Calculated properties

At the ωB97X-D3(BJ) level, gaseous GeH2(OH2) (name: aquadihydridogermanium) shows a charge on the Ge atom from Hirshfeld population analysis (HPA) of 0.02 e, an algebraically smallest Hirshfeld (stockholder) charge on one hydrogen atom bound solely to the central germanium of -0.13 e, a highest Hirshfeld atomic charge of a terminal hydrogen bound to the central germanium of -0.12 e and a Hirshfeld charge on the aqua ligand of 0.23 e.

At the harmonic transition-state theory on r²SCAN+rVV10//rev-vdW-DF2 level, the reaction SiH3Cl* → SiH3* + Cl* on Si-terminated NiSi2(111) precovered with 3.3 (EtCp) per nm² (1.54 nm² cell) (remark: the same calculation in rev-vdW-DF2 missed its lab check on clean surfaces' barriers; the layer rearranges into a lower form than its reference; the layer has a lower arrangement that the search missed; the barrier may be too high, as the path starts above the reactants' lowest state; the surface itself rearranges; the search may have missed a lower arrangement of the layer) shows a log₁₀(k_−1/s⁻¹), reverse step, per site with θ = 1 for each reacting adsorbate, T = 300 °C of -3.0.

According to RPBE//r²SCAN+rVV10, the reaction GaCl2* → GaCl* + Cl* (decomposition of an adsorbed fragment; the group's Cl moves to a surface Si atom that is three or more bonds from its site, and its Ga atom bonds to a surface Si atom that is two bonds from its site) at the two atoms of one dimer (Si-GaCl2 and Si-Cl) on otherwise unpassivated Si(001)-(2×1) (2.36 nm² cell) (remark: not checked against measurements; the reference surface isn't in its lowest form) has a reaction energy to the product, at the best site found of -0.85 eV.

According to ωB97M-V//ωB97X-D3(BJ), the gas-phase dissociative electron attachment e⁻ + BCl(OMe) → BCl⁻ + OCH3 (remark: not checked against measurements) has a thermodynamic threshold energy at 0 K of 4.12 eV.